Formula  Space group  System  Theory  Remark  Formation enthalpy [eV]
full-Heusler ScPd2Pb  -  neutral Sc-on-Pd antisite defect, 32-atom cell, from the pure elements  PET-MAD-S 1.6 (machine-learned potential)  -  0.95
InAlAsSb  P-4m2  neutral As monovacancy, 32-atom cell, from the pure elements  MS0  doubtful: it includes the strain energy of another functional's geometry  3.13
La3TiPd12  P4/mmm  neutral La monovacancy (site 2 of 2), 32-atom cell, from the pure elements  PET-OMAD-S (machine-learned potential)  -  4.50
hexagonal Ge2Bi2Te5  P-3m1  neutral Te vacancy (next to 3 Ge), 36-atom cell, from the pure elements  PET-OMat-S (machine-learned potential)  doubtful: it includes the strain energy of another functional's geometry  1.38
Pb2CdSeTe2  P-3m1  neutral Te-on-Pb antisite defect, 24-atom cell, from the pure elements  r2SCAN meta-GGA  -  1.62
ordered Hf0.5Zr0.5Ga  C2  neutral Ga monovacancy (next to 2 Ga, 2 Hf and 5 Zr), 32-atom cell, from the pure elements  DFT-LDA  doubtful: it includes the strain energy of another functional's geometry  3.42
Ti2S3  P-31c  neutral Ti self-interstitial, 40-atom cell, Ti-rich  DFT (PBEsol)  -  -1.67
Mg2CdHg4Te7  Cm  neutral Te vacancy (site 7 of 7), 42-atom cell, from the pure elements  DFT (PBEsol)  -  3.03
CoPd7  Fm-3m  neutral Pd monovacancy (next to 12 Pd), 32-atom cell, Pd-rich  DFT (PBEsol)  -  1.45
PtCuAl2  Fm-3m  neutral Pt-on-Al antisite defect, 32-atom cell, from the pure elements  DFT-LDA  doubtful: it includes the strain energy of another functional's geometry  0.01
In5Ga2P4As3  Cm  neutral In monovacancy (site 2 of 5), 42-atom cell, from the pure elements  vdW-DF2  doubtful: it includes the strain energy of another functional's geometry  1.70
Hf3Zr3PdSb2  P31m  neutral Hf vacancy, 27-atom cell, from the pure elements  PET-OMAD-S (machine-learned potential)  -  2.15
CsGaSe2  C2  neutral Ga vacancy (site 2 of 2), 32-atom cell, from the pure elements  HSE06 hybrid DFT  doubtful: it includes the strain energy of another functional's geometry  4.34
β-TeI  -  neutral Te monovacancy (5-fold site), 24-atom cell, I-rich  PBEsol+D3  doubtful: it includes the strain energy of another functional's geometry  0.83
ZrCuGaGe  P4/nmm  neutral interstitial H atom, 32-atom cell, from the pure elements  DFT-LDA  doubtful: it includes the strain energy of another functional's geometry  -0.20
Hf3ZrSb2As2  P3m1  neutral Hf monovacancy (site 3 of 3), 32-atom cell, from the pure elements  PET-OMat-S (machine-learned potential)  -  1.46
SnGeSi  P-3m1  neutral Si-on-Sn antisite defect, 24-atom cell, from the pure elements  DFT (PBEsol)  -  -0.10
ZrRuI6  P31m  neutral Zr-on-I antisite (site 2 of 2), 24-atom cell, from the pure elements  r²SCAN+rVV10  doubtful  2.84
LaScAl2  Fm-3m  neutral La-on-Al antisite defect, 64-atom cell, from the pure elements  r2SCAN meta-GGA  -  1.32
TiFe2Al  P4/mmm  neutral Fe monovacancy, 32-atom cell, from the pure elements  r²SCAN+rVV10  doubtful: it includes the strain energy of another functional's geometry  1.08
Al8P6AsSb  Amm2  neutral H interstitial, 32-atom cell, from the pure elements  PET-OMat-S (machine-learned potential)  -  1.27
FeCoNiB3  Cm  neutral Ni monovacancy (site 2 of 2), 36-atom cell, from the pure elements  N12  doubtful: it includes the strain energy of another functional's geometry  2.69
ordered W0.5Mo0.5Rh  Pmm2  neutral Rh-on-Mo antisite defect, 32-atom cell, from the pure elements  r²SCAN+rVV10+SOC  -  -0.40
ordered GaP0.5Sb0.5  P1  neutral interstitial H atom, 32-atom cell, from the pure elements  rMS-RPBEl  doubtful: it includes the strain energy of another functional's geometry  1.79
RbAg3Te2  P-3m1  neutral Ag vacancy, 36-atom cell, from the pure elements  r2SCAN meta-GGA  -  1.03
BaCa2As2O8  R-3  neutral Ca monovacancy, 26-atom cell, from the pure elements  optB88-vdW  doubtful: it includes the strain energy of another functional's geometry  10.75
V3Mn2Co  P4/mmm  neutral Mn vacancy, 24-atom cell, from the pure elements  DFT (PBEsol)  -  2.46
InAl5N5P  Cm  neutral H interstitial, 36-atom cell, from the pure elements  r2SCAN meta-GGA  -  2.20
Zr4MoIn3  P4/mmm  neutral Mo interstitial, 32-atom cell, from the pure elements  r2SCAN meta-GGA  -  2.81
TiSi4C5  I-4  neutral Si-on-C antisite (next to 4 Si), 40-atom cell, from the pure elements  AM05  doubtful: it includes the strain energy of another functional's geometry  2.64
GeSi4  I41/a  neutral Si vacancy, 40-atom cell, Si-rich  vdW-DF3-opt1  doubtful: it includes the strain energy of another functional's geometry  3.32
melilite-type Be2Y2SiO7  -  neutral Be-on-Si antisite defect, 48-atom cell, from the pure elements  HSE06 hybrid DFT  doubtful: it includes the strain energy of another functional's geometry  7.79